Computed values

crystal & theory & remark & nearest-neighbor I–W distance in charge state -1 [Å] & Bader charge on I (q = -1) [e] \\
\hline
I on S's site in free-standing monolayer 2H-WS2 & HSE06 & such sites, shapes and spins missed their lab check & 2.90 & -0.33 \\